First-principles data

Compound	Symmetry	Functional	Result	experimental value
CaZnO2	Pna21	r2SCAN meta-GGA	ρ 4.04 g/cm^3; energy relative to the most stable decomposition products 91 meV atom⁻¹; E_coh 4.65 eV atom⁻¹	-
rhombohedral Rh3Ca2P	R-3m, No. 166	r2SCAN meta-GGA	ρ 6.96 g/cm^3; energy relative to the most stable decomposition products 15 meV atom⁻¹; E_coh 4.77 eV atom⁻¹; D(E_F) 0.48 per eV per atom	-
hexagonal Bi3Sc4Se	P-6m2, No. 187	r2SCAN+rVV10	ρ 7.19 g/cm^3; energy relative to the most stable decomposition products 43 meV atom⁻¹; E_coh 4.47 eV atom⁻¹; D(E_F) 0.38 per eV per atom	-
monoclinic Ti4ZrC5	C2/m, No. 12	r2SCAN meta-GGA	ρ 5.29 g/cm^3; energy relative to the most stable decomposition products 50 meV atom⁻¹; E_coh 7.18 eV atom⁻¹; D(E_F) 0.13 per eV per atom	-
CsCl-type AgY	-	r2SCAN+rVV10	ρ 6.96 g/cm^3; E_coh 4.07 eV atom⁻¹; D(E_F) 0.554 per eV per atom	-
La4Mg3Sn	R-3m	r2SCAN meta-GGA	ρ 4.97 g/cm^3; energy relative to the most stable decomposition products 43 meV atom⁻¹; E_coh 3.34 eV atom⁻¹; D(E_F) 1.01 per eV per atom	-
tetragonal TlNi2Sc2	P4/mbm, No. 127	r2SCAN meta-GGA	ρ 8.02 g/cm^3; energy relative to the most stable decomposition products 28 meV atom⁻¹; E_coh 4.31 eV atom⁻¹; D(E_F) 0.49 per eV per atom	-
triclinic As2OS2	P-1, No. 2	r2SCAN+rVV10	ρ 3.81 g/cm^3; energy relative to the most stable decomposition products 66 meV atom⁻¹; E_coh 3.51 eV atom⁻¹	-
NdScSi	I4/mmm	r2SCAN+rVV10	ρ 4.96 g/cm^3; energy relative to the most stable decomposition products -28 meV atom⁻¹; D(E_F) 0.51 per eV per atom	-
monoclinic Ti2MgO5	C2/c, No. 15	r2SCAN meta-GGA	ρ 3.95 g/cm^3; energy relative to the most stable decomposition products 23 meV atom⁻¹; E_coh 6.41 eV atom⁻¹	Ti2MgO5 (Cmcm): density = 3.58 g/cm³
orthorhombic AuRhBa2	Amm2, No. 38	r2SCAN+rVV10	ρ 7.95 g/cm^3; energy relative to the most stable decomposition products 37 meV atom⁻¹; E_coh 3.94 eV atom⁻¹; D(E_F) 0.21 per eV per atom	-
tetragonal ZnMgSe2	P-4m2, No. 115	r2SCAN+rVV10	ρ 4.25 g/cm^3; energy relative to the most stable decomposition products 27 meV atom⁻¹; E_coh 3.34 eV atom⁻¹	-
wolframite-type MgWO4	P2/c	r2SCAN meta-GGA	ρ 6.89 g/cm^3; energy relative to the most stable decomposition products -99 meV atom⁻¹; E_coh 6.16 eV atom⁻¹	density = 6.89 g/cm³
tetragonal Y3LiTe4	I4/mmm, No. 139	DFT (PBEsol)	ρ 5.88 g/cm^3; energy relative to the most stable decomposition products 8 meV atom⁻¹; D(E_F) 0.38 per eV per atom	-
LaCu3Cr4O12	Im-3	r2SCAN+U	ρ 6.18 g/cm^3; energy relative to the most stable decomposition products -19 meV atom⁻¹	-
trigonal PdTe2	P-3m1, No. 164	optB86b-vdW	ρ 8.12 g/cm^3; energy relative to the most stable decomposition products -47 meV atom⁻¹; D(E_F) 0.50 per eV per atom	density = 8.33 g/cm³ (Cd(OH)2 (C6) type, single crystal, pycnometry)
tetragonal Nd4SbTe3	I4/mmm, No. 139	r2SCAN+rVV10	ρ 7.01 g/cm^3; energy relative to the most stable decomposition products 1 meV atom⁻¹; D(E_F) 0.48 per eV per atom	-
MoCoSi	Pnma	r2SCAN meta-GGA	ρ 8.13 g/cm^3; energy relative to the most stable decomposition products 19 meV atom⁻¹; E_coh 5.41 eV atom⁻¹; D(E_F) 0.52 per eV per atom	-
hexagonal TaBaS3	P63/mmc, No. 194	r2SCAN meta-GGA	ρ 5.82 g/cm^3; energy relative to the most stable decomposition products 14 meV atom⁻¹; E_coh 5.53 eV atom⁻¹; D(E_F) 0.23 per eV per atom	density = 5.8 g/cm³ (hexagonal, BaVS3 type)
rhombohedral Sc3SbTe2	R-3m, No. 166	r2SCAN+rVV10	ρ 5.60 g/cm^3; energy relative to the most stable decomposition products -1 meV atom⁻¹; E_coh 4.72 eV atom⁻¹; D(E_F) 0.50 per eV per atom	-
hexagonal GaCo5	P-62m, No. 189	r2SCAN meta-GGA	ρ 9.07 g/cm^3; energy relative to the most stable decomposition products 44 meV atom⁻¹; E_coh 4.43 eV atom⁻¹; D(E_F) 0.48 per eV per atom	-
monoclinic SnRh2La2	C2/c, No. 15	r2SCAN meta-GGA	ρ 8.51 g/cm^3; energy relative to the most stable decomposition products 6 meV atom⁻¹; E_coh 5.27 eV atom⁻¹; D(E_F) 0.68 per eV per atom	-
Ruddlesden-Popper Ba2ZrO4	I4/mmm	r2SCAN meta-GGA	ρ 6.02 g/cm^3; energy relative to the most stable decomposition products -9 meV atom⁻¹; E_coh 6.38 eV atom⁻¹	-
hexagonal Ga5NiLu3	P-62m, No. 189	r2SCAN meta-GGA	ρ 9.54 g/cm^3; energy relative to the most stable decomposition products -26 meV atom⁻¹; E_coh 4.23 eV atom⁻¹; D(E_F) 0.24 per eV per atom	-
tetragonal ZnLi2SiTe4	I-4, No. 82	r2SCAN+rVV10	ρ 4.45 g/cm^3; energy relative to the most stable decomposition products 3 meV atom⁻¹; E_coh 3.08 eV atom⁻¹	-
scheelite-type WSrO4	-	r2SCAN+U	ρ 6.33 g/cm^3; energy relative to the most stable decomposition products -115 meV atom⁻¹	density = 6.372 g/cm³ (tetragonal, X-ray)
Ag2BeGeS4	I-4	r2SCAN meta-GGA	ρ 4.47 g/cm^3; energy relative to the most stable decomposition products -2 meV atom⁻¹; E_coh 3.69 eV atom⁻¹	-
rhombohedral Al2Zr5C3	R-3m, No. 166	r2SCAN meta-GGA	ρ 5.48 g/cm^3; energy relative to the most stable decomposition products 30 meV atom⁻¹; E_coh 6.66 eV atom⁻¹; D(E_F) 0.26 per eV per atom	-
smithsonite (ZnCO3)	-	r2SCAN meta-GGA	ρ 4.46 g/cm^3; energy relative to the most stable decomposition products -100 meV atom⁻¹; E_coh 5.10 eV atom⁻¹	density = 4.43 g/cm³ (calcite type)
BaPb3Te4	Cmmm	r2SCAN+rVV10	ρ 7.23 g/cm^3; energy relative to the most stable decomposition products 29 meV atom⁻¹; E_coh 3.56 eV atom⁻¹	-
tetragonal GaAg4	I4/m, No. 87	OFR2	ρ 10.03 g/cm^3; D(E_F) 0.28 per eV per atom	-
Na3Ag3W2O6F6	R-3	r2SCAN meta-GGA	ρ 5.97 g/cm^3; energy relative to the most stable decomposition products -24 meV atom⁻¹; E_coh 4.71 eV atom⁻¹	-